1. baddeleyite-type HfO<sub>2</sub>, Cr<sub>Hf</sub>, total spin moment of 2 μB in the +2 charge state and 1 μB in the +1 charge state: HISS (remark: the same atoms are lower as another defect; the host also self-traps holes; such values missed their lab check) vertical photoionization energy (hole release from charge +2) 1.96 eV
2. AsH<sub>3</sub> adsorbed on the hydroxylated (110) surface of rutile SnO<sub>2</sub> carrying 4.7 terminal and 4.7 bridging OH per nm², coverage 0.78 × 10¹⁴ cm⁻², molecular state: r2SCAN+rVV10 shortest nonbonded distance from adsorbate As to surface H 2.75 Å, largest change in As-H bond length on adsorption -0.004 Å